Calculated properties

Task: estimate the MACE-MPA-0 (machine-learned potential) result for monoclinic C3Si5Sn2 (Cm).
Answer: formation energy from the elements 0.31 eV per atom

Task: estimate the DFT-LDA result for orthorhombic Al2Ga5N7 (Imm2) (remark: doubtful: it includes the strain energy of another functional's geometry).
Answer: formation energy from the elements -1.07 eV per atom

Task: estimate the GGA-PBEsol result for tetragonal Mo5W4Zr (P4/mmm).
Answer: formation energy from the elements -0.03 eV per atom

Task: estimate the DFT-LDA result for MAX-phase CGaMo2 (remark: doubtful: it includes the strain energy of another functional's geometry).
Answer: formation energy from the elements -0.16 eV per atom

Q: What does MS1 give for monoclinic Se10Sn3Ti2 (C2/m) (remark: doubtful: it includes the strain energy of another functional's geometry)?
A: The formation energy from the elements is -0.60 eV per atom.

Task: estimate the r²SCAN result for AgAlTe2 (I-42d).
Answer: formation energy from the elements -0.44 eV per atom

Task: estimate the r²SCAN result for rhombohedral AuBiMg2Pd4 (R-3m).
Answer: formation energy from the elements -0.47 eV per atom

Task: estimate the MS-B86bl result for Pd4AuZn5 (P4/mmm) (remark: doubtful: it includes the strain energy of another functional's geometry).
Answer: formation energy from the elements -0.50 eV per atom

Task: estimate the AM05 result for orthorhombic Ca6SnZn5 (Immm).
Answer: formation energy from the elements -0.21 eV per atom

Task: estimate the r²SCAN result for monoclinic Lu3S4Te2Y (C2).
Answer: formation energy from the elements -2.11 eV per atom

Task: estimate the PET-OMAD-S+D3(BJ) (machine-learned potential) result for monoclinic Hf3S5Se5Zr2 (Cm).
Answer: formation energy from the elements -1.51 eV per atom

Task: estimate the r²SCAN+D3(BJ)-ATM+SOC result for cubic AuBa2P (Fm-3m).
Answer: formation energy from the elements -1.05 eV per atom

Task: estimate the mBEEF result for monoclinic Cu2Pd2Sn (C2/m) (remark: doubtful: it includes the strain energy of another functional's geometry).
Answer: formation energy from the elements -0.31 eV per atom

Task: estimate the MS1 result for Ba3In2As4 (C2/m) (remark: doubtful: it includes the strain energy of another functional's geometry).
Answer: formation energy from the elements -0.91 eV per atom

Q: What does rVV10 give for a sheet of tetragonal Pd5SnTe2 (I4/mmm) (1-layer slab)?
A: The formation energy from the elements is -0.30 eV per atom.

Task: estimate the r²SCAN+D3(BJ) result for monoclinic Ge2PdPtS8 (C2/m).
Answer: formation energy from the elements -0.44 eV per atom

Task: estimate the HSE result for orthorhombic Al2Sn2Sr3 (Immm) (remark: doubtful: it includes the strain energy of another functional's geometry).
Answer: formation energy from the elements -0.57 eV per atom

Task: estimate the WC result for Y8GaSe4S3 (R-3m) (remark: doubtful: it includes the strain energy of another functional's geometry).
Answer: formation energy from the elements -1.85 eV per atom

Q: What does PET-OMat-S (machine-learned potential) give for cubic AgAu3GeSb3 (Pm-3m)?
A: The formation energy from the elements is 0.07 eV per atom.

Task: estimate the GGA-PBEsol result for monoclinic K2Li4LuSb4Sc (C2/m).
Answer: formation energy from the elements -0.71 eV per atom

Q: What does r²SCAN give for tetragonal Ba2LiNaNb4O12 (I4/mmm)?
A: The formation energy from the elements is -2.96 eV per atom.

Q: What does TM give for rhombohedral GeHg2O6Si (R-3)?
A: The formation energy from the elements is -1.40 eV per atom.

Q: What does r²SCAN give for orthorhombic B4CoFeNi6 (Amm2) (remark: doubtful: it includes the strain energy of another functional's geometry)?
A: The formation energy from the elements is -0.23 eV per atom.

Q: What does HSE give for Y2CS (P63/mmc)?
A: The formation energy from the elements is -1.48 eV per atom.